compound & space group & case & functional & remark & result \\
\hline
gaseous Mo(EtCp)H2 & - & name: (ethylcyclopentadienyl)dihydridomolybdenum & G0W0@ωB97X-D3(BJ)//ωB97X-D3(BJ) & not checked against measurements & binding energy of the occupied level numbered 13 from the HOMO, degenerate sets counted once 13.0 eV; binding energy of the occupied level numbered 14 from the HOMO, degenerate sets counted once 13.7 eV; binding energy of the occupied level numbered 15 from the HOMO, degenerate sets counted once 14.0 eV; binding energy of the occupied level numbered 16 from the HOMO, degenerate sets counted once 14.4 eV; binding energy of the occupied level numbered 17 from the HOMO, degenerate sets counted once 14.9 eV; binding energy of the occupied level numbered 18 from the HOMO, degenerate sets counted once 15.7 eV \\
monoclinic HfO$_2$ & P2$_1$/c & carbon–yttrium defect pair (CO–YHf), charge 0, spin 1/2, on the O site with 3 Hf at a mean 2.08 Å, about C1 symmetry, nucleus: O with 3 Hf at 2.04 to 2.13 Å, 2.71 Å from the atom with the most spin & HSE06 & the sign means little, as η is near 1 & ¹⁷O quadrupolar coupling constant C$_Q$ -0.78 MHz; η 0.96 \\
zircon-type ZrSiO$_4$ & - & phosphorus–phosphorus defect pair (PSi–PSi), lowest-energy configuration for each charge state & r²SCAN & the pair may not be bound; not checked against measurements & ΔV$_{rel}$ (q = -2, E$_F$ = E$_V$) 10.6 Å^3; relaxation volume of the defect with charge -2, electron chemical potential at the CBM 1.8 Å^3; ∂E^f/∂ε$_{biax}$, (001) plane, tensile ε > 0, q = -2, E$_F$ = VBM -53 meV/%; strain sensitivity of the defect formation energy under [100] uniaxial tensile stress, signed minimum over orientations (q = -2, Fermi level at VBM) -34 meV/%; formation energy change per unit tensile strain under [100] uniaxial stress, highest value over orientations, q = -2, E$_F$ at the valence band maximum -16 meV/% \\
reaction Al(hfac)I* → Al(hfac)* + I* on Al/Cu-terminated θ-CuAl2(101) & - & hfac: hexafluoroacetylacetonate & harmonic transition-state theory on RPBE//rev-vdW-DF2 & - & log10(k$_1$/s⁻¹), forward step, T = 200 °C 9.9; log10(k$_1$/s⁻¹), forward step, T = 300 °C 10.4; log10(k$_1$/s⁻¹), forward step, T = 400 °C 10.8; lg(k$_{rev}$/s⁻¹) at 300 °C, site-normalised, unit coverages 10.3 \\
h-BN & P6$_3$/mmc & silicon–vacancy defect pair (SiB–VB), at the measured lattice, charge 0, atom: Si with 3 N at 1.78 to 1.85 Å and 1 B at 2.00 Å, part of the defect & PBEsol ΔSCF on r2SCAN geometries & such values missed their lab check; the frozen core may make Si's shifts 10 to 20% too large & ΔE$_B$(Si 2p) relative to Si_B (q = +1) -1.93 eV \\
single W adatom at an A step (with a square microfacet) of Cu(111) & - & - & transition-state theory on PBEsol with r2SCAN+rVV10's prefactor & the same calculation in r2SCAN+rVV10 missed its lab check on barriers; the adatom is metastable, as it's lower once it enters or rearranges the surface & interlayer mass-transport rate per path, hopping mechanism, downward, at 25 °C 3.5e-05 s⁻¹; interlayer mass-transport rate per path, hopping mechanism, downward, at 100 °C 0.079 s⁻¹; interlayer mass-transport rate per path, hopping mechanism, downward, at 250 °C 520 s⁻¹; interlayer mass-transport rate per path, hopping mechanism, downward, at 400 °C 69000 s⁻¹ \\
zinc-blende ZnS(110), with one H2S for each top Zn, a third of them split into SH and H & - & Cl atom (bonded to Mo; one of 2 alike) of intact adsorbed MoO2Cl2, coverage 0.82 per nm² & r2SCAN+rVV10 & the surface is metastable, as it has a lower form & internuclear distance of the chlorine-molybdenum bond 2.34 Å; height z (z = 0 at the top heavy atom of the adsorbate-free surface) 1.6 Å \\
O-site N near the a-SiO$_2$/a-InGaZnO$_4$ interface & - & 0.3 Å deep in the a-SiO$_2$ layer measured from interface 1, bonded to 1 In, 1 Si and 1 Zn & r²SCAN & one site in one model; a metastable level in HSE06; includes a wider rearrangement of the stack; the same calculation in HSE06 missed its lab check & (+1/0) charge transition level above the a-InGaZnO$_4$ VBM 1.02 eV \\
Ga dangling bond (backed by three N) with Ge in place of the Ga near the interface of HfO2 on GaN(0001) & - & 0.7 Å into the GaN from its (0001) gallium-face interface with HfO$_2$ (interface 1) & TASK & one site in one model; the same calculation in HSE06 missed its lab check & ε(+2/+1) − E$_{VBM}$, GaN 0.71 eV; ε(+1/0) − E$_{VBM}$, GaN 1.19 eV \\
alpha-Al2O3 & R-3c & Se on O's site, charge +1, spin 1/2, about C2 symmetry, nucleus: O with 4 Al at 1.89 to 2.05 Å, 2.72 Å from the atom with the most spin, mean of 2 alike & PBEsol on HSE06 geometries & this charge is never the stable one & ¹⁷O hyperfine coupling (A$_{xx}$ + A$_{yy}$ + A$_{zz}$)/3 -26.6 MHz; A$_{dip}$(¹⁷O) (A∥ = A$_{iso}$ + 2A_dip) -13.5 MHz; ¹⁷O quadrupolar coupling constant C$_Q$ 1.92 MHz; atomic spin population (Voronoi partitioning) 0.088 electrons \\
polar orthorhombic (Pca21) Hf$_{0.5}$Zr$_{0.5}$O$_2$ with Y on 12.5% of the cation sites and W on 6.25% of the cation sites & - & stress-free, one Hf$_{13}$Zr$_{13}$Y$_4$W$_2$O$_{64}$ SQS, homogeneous ferroelectric reversal along the tetragonal-mediated path & r2SCAN+rVV10 & this method missed its lab check; real films switch at far lower fields & forward-switching intrinsic E$_c$, from the steepest gradient of the energy–polarization path 11.4 MV/cm; homogeneous-switching coercive field from the path's steepest slope, backward 7.7 MV/cm \\
the aqueous cleavage of the Si-N bond of Si(NH2)2(OH)-NHSiH3 (a cluster model of silicon nitride) by acid hydrolysis with H3O⁺ & - & 6 further explicit waters, etchant at 1 mol/L, associative path & LC-ωPBE-D3(BJ)/SMD//B3LYP-D4 & this method missed its lab check & reactant-complex free energy at 25 °C, referenced to the free reactants -19.4 kJ mol⁻¹; free energy of the Si–O bond-forming transition state TS1 relative to the isolated reactants at 25 °C 1.8 kJ mol⁻¹; ΔG for forming the first intermediate, an adduct, from the separate reactants at 25 °C -23.2 kJ mol⁻¹; free energy at 25 °C of the second activated complex (2 hydrogen transfers) relative to the sum of the individual reactant free energies -14.7 kJ mol⁻¹; Gibbs energy ΔG of the 2nd intermediate (addition complex) relative to the infinitely separated reactants at 25 °C -18.4 kJ mol⁻¹; free energy of adduct intermediate IM3 with respect to the isolated reactants at 25 °C -73.9 kJ mol⁻¹ \\
bond scission step CoCl$_2$* → CoCl* + Cl* on the Co/Si-terminated (100) facet of CoSi at an initial coverage of 15.4 H* per nm² & - & surface cell area 1.17 nm² & r2SCAN+rVV10//rev-vdW-DF2 & the same calculation in rev-vdW-DF2 missed its lab check on clean surfaces' barriers; the energy of spin polarization is rev-vdW-DF2's; the program warned about an electronic state; the barrier may be too high, as the path starts above the reactants' lowest state; the slab's lower magnetic state isn't used; may be off by tenths of an eV, from the treatment of spin & E$_a$ of the reverse step, with the products adsorbed apart as the reference 0.79 eV \\
Ta at the Σ5 (310)[001] symmetric tilt grain boundary of Ir (fcc) & - & solute coverage 1.07 atoms/nm² & RPBE & the same calculation in r2SCAN missed its lab check & minimum segregation energy over all sites, relative to the most stable bulk Ir site (negative if bound) -0.31 eV \\
Rh monomer on Zr(0001) & - & - & GGA-PBEsol & the same calculation in r2SCAN+rVV10 missed its lab check on metal adatoms; the adatom is metastable, as it's lower once it enters or rearranges the surface & E$_b$ of the adatom relative to the free atom (negative = bound) -7.492 eV \\
C & P63/mmc & (11-20) surface, graphitic structure, 16.0 Å slab, relaxed in the 1×1 cell, cut between atomic planes 1.23 Å apart, for the C atom 2.10 Å below the outermost atom & r2SCAN+rVV10 & may depend on the slab's thickness; the clean faces are a reconstruction, which may need heat to form & z − z$_{bulk}$ (z along the outward surface normal) -0.01 Å; lateral atomic relaxation from the bulk-truncated position 0.24 Å; q$_{Bader}$ 0.03 e; nearest-neighbor C-C distance 1.403 Å \\
SiO$_2$(101) (α-cristobalite, 4.9 single silanols/nm²) & - & band of the Si-O stretch of O bonded to Hf and Si (mixed with the Hf-O stretch of O bonded to Hf and Si; motion of the slab's own bonds; one mode per cell) at the reacting site after the step O-HfCl3* + HCOOH → O-HfCl2(O2CH)* + HCl (earlier: HfCl4 binds at O-H and loses Cl as HCl), cell area 1.6 nm² & rev-vdW-DF2 & not checked against measurements; the product may have lower forms & I$_{IR}$ per cell (E ⊥ surface) 350 km/mol \\
one-layer-thick 2D WSe$_2$ & - & one impact of a neutral 50 eV Ar atom, θ = 0°, impact parameters 1.12 Å to the topmost Se and 1.16 Å to W 1.7 Å below the top, T = 0 K, depth z positive into the slab from the highest host atom, z < 0 above it & r2SCAN molecular dynamics & one trajectory, not a mean & r(projectile–nearest atom) at t = 23.7 fs 1.65 Å; r(projectile–nearest atom) at t = 30.3 fs 1.65 Å; r(projectile–nearest atom) at t = 90.8 fs 2.11 Å; r(projectile–nearest atom) at t = 173.2 fs 3.15 Å; r(projectile–nearest atom) at t = 243.8 fs 2.49 Å; r(projectile–nearest atom) at t = 300.1 fs 4.28 Å \\
a shorted capacitor of polar (Pca21) HfO2 (001) between Mo(110) electrodes & - & 8 cation planes thick, bcc Mo strained to fit the film, abrupt single-domain model, polarization counted from cubic fluorite, with 1/2 O added for each outermost cation at its top interface, polarized toward the top interface, at the interface that the polarization points toward & r2SCAN+rVV10 & not checked against measurements & areal density of O(film)–Mo(electrode) contacts 17.8 per nm²; minimum O(film)–Mo(electrode) interatomic distance d$_{min}$ 2.00 Å; mean contact distance between the film's oxygen and the electrode's molybdenum atoms 2.20 Å; areal density of Hf(film)–Mo(electrode) contacts 26.7 per nm²; minimum Hf(film)–Mo(electrode) interatomic distance d$_{min}$ 2.90 Å; mean contact distance between the film's hafnium and the electrode's molybdenum atoms 3.37 Å \\
wurtzite ZnS containing 16.7 at.% cadmium relative to total cations & - & fully relaxed, single Zn$_{40}$Cd$_8$S$_{48}$ SQS & r2SCAN+rVV10 & - & ECN of Zn 4.0; average bond length of Zn 2.333 Å; ECN of Cd 4.0; average bond length of Cd 2.504 Å; ECN of S 3.9; average bond length of S 2.353 Å \\
diamond cubic Si & Fd-3m & Ag on Si's site next to interstitial H, charge 0, spin 1, about C3v symmetry, nucleus: Si with 4 Si at 2.33 to 2.36 Å, 2.33 Å from the atom with the most spin, mean of 6 alike & PBEsol on HSE06 geometries & not fully relaxed & atomic spin population (Voronoi partitioning) 0.034 electrons \\
amorphous gallium zinc oxide with an atomic Ga:Zn ratio of 1:2 & - & H atom (of a hydroxyl; nearest O at 0.974 and 2.06 Å; its O has Zn at 2.00 Å (which has 5 O), Zn at 2.03 Å (4 O)) at interstitial H (charge -1; as a hydroxyl; nearest metals Zn at 2.4 Å, Zn at 2.4 Å, Zn at 2.7 Å, Zn at 2.9 Å and Ga at 3.3 Å) & r²SCAN & such values missed their lab check, which had only other elements; a learned potential made the glass; metals trap two of the electrons, and in HSE06 such forms are almost never as stable as charge +1; includes a lasting rearrangement of the glass & nuclear quadrupole coupling constant C_Q of ²H 0.271 MHz; quadrupole asymmetry parameter η 0.10 \\
amorphous indium gallium oxide with an atomic In:Ga ratio of 1:2 & - & O atom (of a hydroxyl; neighbours Ga at 1.88 Å (which has 5 O), Ga at 1.88 Å (5 O); H at 0.977 Å; 0.98 Å from the defect) at interstitial H (charge -1; as a hydroxyl; nearest metals Ga at 2.4 Å, Ga at 2.4 Å, Ga at 2.5 Å, In at 2.6 Å and Ga at 3.1 Å) & r2SCAN ΔSCF & a learned potential made the glass; metals trap two of the electrons, and in HSE06 such forms are almost never as stable as charge +1; includes a lasting rearrangement of the glass; without the cell's charged background, about 0.2 eV higher per unit of positive charge & O 1s chemical shift in binding energy, referenced to the average of all O sites in the defect-free film 0.80 eV \\
hydroxylated MgO(111) surface with 13.1 bridging OH groups per nm² & - & surface O atom (bonded to 3 Mg, and to Mg of the adsorbate; level with the adsorbate-free surface's top heavy atom) beside the adsorbed product of the step O-Mg(C5H5)* + O3 → O-Mg(C5H5O3)* (earlier: MgCp2 binds at O-H and loses Cp as CpH), θ = 1.09 nm⁻² & r2SCAN ΔSCF on r2SCAN+rVV10 geometries & its lab check passed, but had no case like this; the product may have lower forms & O 1s core-level binding energy (CLBE, from the surface's pre-adsorption vacuum level, aligned to one measured peak) 531.39 eV; O 1s relative binding energy (substrate line set to zero) -0.84 eV; O 1s initial-state shift vs. the substrate line -0.91 eV; final-state component of the O 1s CLS (referenced to the substrate line) 0.07 eV \\